First-principles data

| compound | space group | system | theory | remark | result |
|---|---|---|---|---|---|
| TiTaNb₂N₄ | No. 99 | (110) surface, t_film = 10.8 Å | DFT-HSE06 | doubtful | workfunction 2.8 eV |
| K₄Cu₂AsSb | No. 38 | - | DFT-PBEsol | - | atomic volume 29 Å³ per atom |
| Ga₂AlN₂P | No. 186 | neutral Al vacancy, 36-atom host supercell, chemical potentials taken from the elemental phases | MACE-MPA-0 (machine-learned potential) | - | E_f 4.6 eV |
| Ga2Al2P3Sb | C2 | neutral Sb-on-Al antisite, 32-atom cell, from the pure elements | DFT-r2SCAN | - | E_f 2.9 eV |
| BeCd₂SeTe₂ | No. 119 | (100) surface, t_film = 6.4 Å | rev-vdW-DF2 | - | ionization potential (IP) 5.3 eV |
| RbKSc₂S₄ | No. 187 | neutral S vacancy (site 1 of 2), supercell of 32 atoms | AM05 | doubtful | total spin moment m_s of the cell 0.265 μ_B; largest local spin magnetic moment μ_spin 0.026 μ_B |
| MnCo4Ni4 | I4/mmm | (100) surface, 14.8 Å film | DFT-HSE06 | - | theoretical bandgap energy 0.0 eV |
| Na4InBr5 | I4/m | (100) surface, 14.4 Å film | DFT-r2SCAN | - | ionization potential (IP) 4.2 eV |
| Mn₂Cr₃FeO₈ | No. 166 | neutral Fe antisite on the Cr site, supercell of 28 atoms | PBEsol+DMFT | - | max. long-lived d moment (PM state) 4.792 μ_B; max. instantaneous d moment 4.813 μ_B |
| Ni₂In₃ | No. 164 | Sb replacing Ni, site fraction 1/12 | DFT-r2SCAN | doubtful | substitution energy 2.4 eV |
| CaY2HfP4 | P2/m | Sc substituting for Hf, 1 in 4 | DFT-HSE06 | - | substitution energy 0.1 eV |
| InSbTe2 | R3m | Bi substituting for Te (site 1 of 2), 1 in 14 | DFT-HSE06 | doubtful: it includes the strain energy of another functional's geometry | substitution energy 0.8 eV |
| HfSe2 | R-3m | sheet, 2 layers | HSE06+D3 | - | ionization potential (IP) 6.1 eV |
| Mg3ZrTa2Zn3Sn3 | P-1 | - | DFT-HSE06 | - | theoretical bandgap energy 0.0 eV |
| ZrCoNiZn | No. 119 | - | DFT-r2SCAN | - | ρ 8.357 g/cm3; average distance from each atom to its closest neighbor 2.608 Å; average distance d_avg from Zr to the 12 nearest atoms 2.721 Å |
| Li₃IrO₄ | No. 2 | neutral Li vacancy (site 1 of 2), supercell of 32 atoms | DFT-r2SCAN | - | mean outward displacement of first-shell atoms from the defect site 0.072 Å; displacement d_max of the most displaced host atom 0.093 Å |
| KLiS | No. 129 | (100) surface, t_film = 4.3 Å | HISS | - | theoretical min. direct gap 3.032 eV |
| Na₃Ba₃PBi₂ | No. 189 | (101̄0) surface, t_film = 21.7 Å | HISS | - | EA 2.3 eV |
| HfCoNi4 | F-43m | - | PBEsol+DMFT | - | max. long-lived d moment (PM state) 1.536 μ_B; max. instantaneous d moment 1.814 μ_B |
| TaWSe2Te2 | P3m1 | neutral Se-on-Te antisite (site 4 of 4), 36-atom cell | r2SCAN+rVV10 | - | density of states within about 0.4 eV of the Fermi energy 0.392 states/eV per atom |
| Y₅Sc₃Sb₈ | No. 166 | neutral Sb vacancy (next to 3 Sc and 3 Y), 32-atom host supercell, chemical potentials taken from the elemental phases | DFT-PBEsol | - | E_f 3.1 eV |
| Ti₃V₃C₅N | No. 123 | neutral C vacancy (site 1 of 3), supercell of 48 atoms | DFT-PBEsol | - | density of states within about 0.4 eV of the Fermi energy 0.456 states/eV per atom; spin polarization ratio near the Fermi energy 1.26 %; largest local spin magnetic moment μ_spin 0.085 μ_B |
| InSbSe | No. 8 | - | HSE06+D3 | - | lattice constant a 16.20 Å; lattice constant b 4.061 Å; lattice constant c 6.849 Å; ρ 5.115 g/cm3; average distance from each atom to its closest neighbor 2.697 Å; lattice parameter β (conventional cell) 114.6 ° |
| palmierite-type strontium orthovanadate | - | Sn replacing vanadium, 25% Sn doping | sX-LDA | doubtful: the cell's symmetry or starting geometry may have kept it from a lower structure | theoretical E_LUMO − E_HOMO 0.000 eV; largest local spin magnetic moment μ_spin 0.409 μ_B |